Computed values

Compound  Symmetry  System  Functional  Remark  Result
manganese atom replacing iridium at the Σ3 [1-10](111) symmetric tilt grain boundary in IrAl of CsCl type  -  solute at its minimum-energy site, area per solute 0.62 nm²  r²SCAN  -  shortest Mn-Ir distance from the solute 2.49 Å; shortest Mn-Al distance from the solute 2.55 Å; Bader charge of the Mn solute 0.25 e; Hirshfeld magnetic moment of the Mn solute 3.75 μB; Voronoi volume of the Mn solute 15.1 Å³
TiSi2  Cmcm  interstitial O, most stable site, O next to 2 Si and 2 Ti, O taken from H2O with release of H2  PBEsol on rescaled r2SCAN geometries  not checked against measurements  solution energy (without zero-point energy) 1.96 eV; solution energy (with zero-point energy from r2SCAN) 1.76 eV
one Zn atom on suspended single-layer 1T-SnS2 with a closest-spaced pair of V_S, one per face  -  as adsorbed  r2SCAN+rVV10  this method missed its lab check  distance from the sheet's mid-plane 1.29 Å
bare ruthenium(0001)  -  reaction HfCp(NMe2)3 → C11H22HfN3* + H* (by C-H scission; HfCp(NMe2)3 = (cyclopentadienyl)tris(dimethylamido)hafnium) at a full inhibitor layer of C6H6 (bound by C6H6 → C6H6*; 2.5 per nm²), simulation cell cross-section 1.57 nm²  rev-vdW-DF2//r2SCAN+rVV10  not checked against measurements; the inhibitors move aside, over an unknown barrier  transition-state energy (relative to the separated reactants) 1.07 eV; activation barrier (from the adsorbed state) 1.77 eV; shift of the transition-state energy by the inhibitor (inhibited less uninhibited surface, each at its best site) 3.41 eV
A-type La2O3  -  vacancy on the O sublattice, charge +1, spin 1/2, on the O site with 6 La at a mean 2.73 Å, about D3d symmetry, nucleus: O with 4 La at 2.36 to 2.48 Å, 2.36 Å from the atom with the most spin, mean of 6 alike  DD-PBE0 on HSE06 geometries  -  isotropic ¹⁷O hyperfine coupling a -2.49 MHz; axial ¹⁷O hyperfine coupling b (A∥ = a + 2b) -0.94 MHz; quadrupole coupling eQVzz/h of ¹⁷O -0.81 MHz; net spin on the atom (in its Voronoi cell) 0.035 electrons
amorphous InGaZnO4 cooled from the melt at 270 K/ps  -  Ga atom (bonded to 4 O; 2.58 Å from the defect) at interstitial H (charge +1; as a hydroxyl; nearest metals Ga at 2.4 Å, Zn at 2.6 Å, Ga at 2.6 Å, In at 2.7 Å and In at 2.7 Å)  r²SCAN  such values missed their lab check; a learned potential made the glass  quadrupole coupling C_Q of ⁷¹Ga 19.4 MHz; field-gradient asymmetry η 0.35
regular Al-O bond near the interface of Al2O3 on cation-terminated In0.5Ga0.5As(001)  -  1.3 Å into the amorphous Al2O3 from interface 1, the upper cation-terminated (001) face of In0.5Ga0.5As against Al2O3, total charge 0, reaction: among the atoms of Al-O + H2, a step that breaks Ga-O, O-Al, O-Al and H-H and forms Ga-H, In-O and O-H  HISS  one path at one site in one model; the start differs between HSE06 and r2SCAN; not checked against measurements  reaction energy (final less initial state) 1.24 eV
SnH3⁺ + OH⁻ channel in the electron-impact ion-pair dissociation of gas-phase SnH3(OH)  -  -  ωB97M-V//ωB97X-D3(BJ)  not checked against measurements  thermochemical threshold energy at 0 K 9.68 eV
Pbcn HfO2 (111) slab in vacuum (2 cation layers)  -  indices in the a, b, c = 4.9, 5.7, 5.2 Å setting, adsorbate-free  one-shot HSE06 on r2SCAN+rVV10 orbitals and geometries  this method missed its lab check; the k-mesh can miss a band edge  ionisation energy (from the bulk band edge, mean of both faces) 8.20 eV
c-In2O3  -  vacancy on the O sublattice, charge 0, atom: In with 5 O at 2.12 to 2.24 Å, 2.1 Å from the defect  PBEsol ΔSCF on r2SCAN geometries  such values missed their lab check, which had only other elements; this charge is never the stable one in HSE06; less sure, as charge may have moved towards the hole  core-level In 3d binding-energy shift (relative to the same site in the perfect crystal) -0.10 eV; core-level In 3d binding-energy shift (relative to the mean over In's sites in the perfect crystal) -0.09 eV
AlNi  Pm-3m, no. 221  step running parallel to [010] on Al-terminated (100) terraces, unreconstructed monolayer-high step on vicinal (501) with 14.3 Å wide terraces, second most favorable edge termination in PBEsol at the midpoint of the chemical potential range, 6-fold Al as its least coordinated atom, 0.5 extra Al atoms per step repeat over bulk plus terraces  RPBE on rescaled PBEsol geometries  the same calculation in r2SCAN+rVV10 missed its lab check; may include a rearrangement that the flat terrace's cell can't make; the unreconstructed terrace may be unstable against steps  step formation energy per period (chemical potentials midway between the pure elements' limits) 431 meV; step formation energy per length (chemical potentials midway between the pure elements' limits) 147.8 meV/Å; step formation energy per period (Ni-rich, at pure Ni's chemical potential) 753 meV; step formation energy per period (Al-rich, at pure Al's chemical potential) 109 meV
(101) face of low-cristobalite SiO2 carrying 4.9 F atoms per nm²  -  recoil ejection of O from the surface, kick 50° from the outward normal at a random open azimuth to the O atom, which has 2 O-Si bonds to the surface and lies 1.42 Å below the highest atom, 1.63 nm² cell at 0 K, one trajectory after a recoil of 14.05 eV  r2SCAN molecular dynamics  -  greatest force pulling the O back 6.34 eV/Å; rise of the O at the greatest force 0.85 Å; angle of its flight from the normal (as the O comes clear) 43 degrees; kinetic energy of its lateral motion (as the O comes clear) 0.26 eV; kinetic energy of the slab (as the O comes clear) 3.08 eV; largest displacement in the slab (as the O comes clear) 0.91 Å
amorphous In-Ga-Zn-O (In:Ga:Zn = 2:1:2)  -  In atom (bonded to 6 O; 3.55 Å from the defect) at an O vacancy holding two H (charge 0; as two H on metals; the missing O was bonded to 3 In and 1 Ga; nearest metals Ga at 1.9 Å, In at 2.3 Å, In at 2.6 Å, In at 2.6 Å and Ga at 3.3 Å)  HSE06 on r2SCAN geometries  such values missed their lab check, which had only other elements; a learned potential made the glass  quadrupole coupling C_Q of ¹¹⁵In -87 MHz
gas-phase reaction H2O + Si(OCH3)(OSiH3)3 → CH3OH + Si(OH)(OSiH3)3  -  second reactant: a molecular model of a methoxy group; surface modeled: silica  ωB97X-D3(BJ)  -  H-O distance (new bond in the first product) 0.96 Å; H-O Mayer bond order (new bond in the first product) 0.98; Si-O distance (new bond in the second product) 1.63 Å; Si-O Mayer bond order (new bond in the second product) 1.34; Hirshfeld charge on the Si at the reaction site in the second product 0.61 e
the reaction CHCHCHCCH* → CHCHCCH* + CH* on Ni/Si-terminated NiSi(010) (axes b < a < c)  -  -  harmonic transition-state theory on r2SCAN+rVV10//rev-vdW-DF2  the same calculation in rev-vdW-DF2 missed its lab check on barriers  log10 of the forward rate constant in s⁻¹ (200 °C) -1.1; log10 of the forward rate constant in s⁻¹ (300 °C) 1.3; log10 of the forward rate constant in s⁻¹ (400 °C) 3.1; log10 of the backward rate constant in s⁻¹ (300 °C, per site at unit coverages) -2.9
cubic Y2O3  Ia-3, no. 206  oxygen divacancy (V_O–V_O), charge +1, spin 1/2, about C2 symmetry, nucleus: Y with 5 O at 2.18 to 2.30 Å, 3.62 Å from the atom with the most spin, mean of 2 alike  r2SCAN on HSE06 geometries  -  net spin on the atom (in its Voronoi cell) 0.137 electrons
interstitial F in non-crystalline In-Ga oxide of metal ratio In:Ga = 3:1  -  site where it relaxes to a fluoride ion in the -1 charge state, d(F–In) = 2.25, 2.36, 2.37 Å, E_F = E_C, μ_F = ½E(F2)  DD-PBE0  a learned potential made the glass; not checked against measurements; one site in one model  formation energy (charge -1) -3.07 eV
N on O's site in amorphous In-Zn oxide (In:Zn = 1:3)  -  at an O site originally bonded to Zn at 1.97 Å, Zn at 1.99 Å, Zn at 2.06 Å, In at 2.22 Å, Fermi level at the conduction band minimum, against ½N2 and ½O2  DD-PBE0  a learned potential made the glass; not checked against measurements, and a related check on crystals missed; a single hole may be bound too weakly; one site in one model  formation energy (charge 0) 4.77 eV
GaBr2 + F⁺ + 2e⁻ channel in the electron ionization of gas-phase GaFBr2  -  -  r2SCAN-D4//ωB97X-D3(BJ)  not checked against measurements  thermochemical threshold energy at 0 K 22.57 eV
gas-phase dissociative electron attachment e⁻ + EtCOOH → C2H5⁻ + HOCO  -  parent molecule: propionic acid  r2SCAN-D4//ωB97X-D3(BJ)  not checked against measurements  thermochemical threshold energy at 0 K 4.13 eV
reaction Al(acac)Cl2* → AlCl2* + acac* on Al-terminated θ-CuAl2(001)  -  acac: acetylacetonate  harmonic transition-state theory on optB88-vdW//rev-vdW-DF2  the same calculation in rev-vdW-DF2 missed its lab check on barriers; the surface itself rearranges; DFT didn't follow the whole path  log10 of the backward rate constant in s⁻¹ (300 °C, per site at unit coverages) 6.0
wurtzite AlN with Ca on 16.7% of the cation sites and Hf on 16.7% of the cation sites  -  (0001) film at -1% biaxial strain, one quasi-random Al32Ca8Hf8N48 cell, single domain  r2SCAN+rVV10  -  clamped-ion piezoelectric constant e33 -0.56 C/m²; internal-strain part of the piezoelectric constant e33 2.09 C/m²; clamped-ion elastic constant C33 386 GPa
B + In system (two neutral atoms in free space)  -  lowest-energy electronic solution found, vs. two non-interacting atoms  scalar-relativistic r2SCAN  not checked against measurements  interaction energy (0.9 Å apart) 68.74 eV; interaction energy (1 Å apart) 44.28 eV; interaction energy (1.1 Å apart) 29.02 eV; interaction energy (1.2 Å apart) 19.01 eV; interaction energy (1.3 Å apart) 12.20 eV; interaction energy (1.4 Å apart) 7.475 eV
Y-doped wurtzite GaN with Y on 16.7% of cation sites  -  (0001)-oriented film at +1% biaxial strain, single Ga40Y8N48 special quasirandom structure, lowest unconstrained polarization-switching path found for 48 formula units  r2SCAN+rVV10  not checked against measurements  switching barrier 86.3 meV per formula unit
gaseous Co(CO)  -  name: carbonylcobalt  ωB97M-V//ωB97X-D3(BJ)  not checked against measurements; spin-contaminated  vertical electron affinity 0.57 eV; anion vertical detachment energy 0.64 eV
the aqueous cleavage of the Si-N bond of Si(NH2)2F-NHSiH3 (a cluster model of silicon nitride) by NH2OH (by its O)  -  3 further explicit waters, etchant at 1 mol/L, associative path  LC-ωPBE-D3(BJ)/SMD//B3LYP-D4  this method missed its lab check; probably overstates the barrier, as another protonated group would leave first; ωB97M-V's Si-N barriers are far below those from measured etch rates  Gibbs energy barrier at 25 °C (largest rise from the reactants or any minimum reached first) 57.7 kJ/mol; log10 of the Eyring rate per bond in s⁻¹ (25 °C, 1 mol/L of etchant) 2.7
gaseous [(CuI)2]⁺  -  doublet, cation of: copper monoiodide dimer  ωB97X-D3(BJ)  -  harmonic wavenumber (mode 1 of 6 in ascending order) 26 cm-1; harmonic wavenumber (mode 2 of 6 in ascending order) 81 cm-1; harmonic wavenumber (mode 3 of 6 in ascending order) 161 cm-1; harmonic wavenumber (mode 4 of 6 in ascending order) 207 cm-1; harmonic wavenumber (mode 5 of 6 in ascending order) 225 cm-1; harmonic wavenumber (mode 6 of 6 in ascending order) 250 cm-1
a single Nb adatom on two layers of pseudomorphic Nb on Mo(110)  -  -  transition-state theory on r2SCAN+rVV10  not checked against measurements; functionals disagree on its spin; the added element's arrangement is assumed  rate per path of hopping in the easiest direction (25 °C) 2.2e+09 s⁻¹; rate per path of hopping in the easiest direction (100 °C) 8.6e+09 s⁻¹; rate per path of hopping in the easiest direction (250 °C) 4e+10 s⁻¹
bare β-Si3N4(0001)  -  surface Si atom (bonded to 3 N, and to O of the adsorbate; 0.6 Å below the adsorbate-free surface's top heavy atom) beside adsorbed atomic O, coverage 0.67 per nm²  HSE06 ΔSCF on r2SCAN+rVV10 geometries  its lab check passed, but had no case like this; the surface is metastable, as it has a lower form; a bond of the surface opens  core-level Si 2p3/2 binding energy (from the vacuum level of the adsorbate-free surface, calibrated to one measured line) 108.32 eV; core-level Si 2p3/2 binding-energy shift (relative to the substrate's own line) 1.50 eV
Si(100)-(2×1):H,OH with one of each on every dimer and all OH along the same edge of the row  -  C atom (in C7H6O; bonded to H and 2 C; one of 5 alike) of reacted benzaldehyde (inserted into a surface Si-Si bond), coverage 0.85 × 10¹⁴ cm⁻²  r2SCAN+rVV10  other products may be lower  bond length C-H 1.08 Å; bond length C-C 1.39 Å; height above the adsorbate-free surface's top heavy atom 2.8 Å
Mo monomer on Ti(0001)  -  -  GGA-PBEsol  the program warned about an electronic state; functionals disagree on its spin  energy change on exchange with a surface atom -1.036 eV
pseudomorphic Pt/c-TaN(100) with a clean substrate surface  -  -  RPBE  the same calculation in r2SCAN+rVV10 missed its lab check on wetting; depends on the slab's thickness, as the crystal is unstable; includes a change of the substrate itself; a soft, vacancy-free slab, unlike the real crystal; the slab's layers can slide, which moves energies by 0.2 eV  energy per atom to add monolayer 1 from the unstrained bulk metal (negative if it wets) -0.18 eV; energy per atom to add monolayer 2 from the unstrained bulk metal 0.67 eV; change in surface energy from the first monolayer, against the bulk metal -0.31 J/m²; binding energy per atom of the first monolayer against free atoms (positive if bound) 5.01 eV